CaOBr (space group C2/m, monoclinic), free-standing 2D crystal, 2-layer stack; HSE06+D3; calculated lowest direct band-gap energy E<sub>dir</sub> 5.129 eV; hole conductivity effective mass (directional harmonic mean) 0.814 mₑ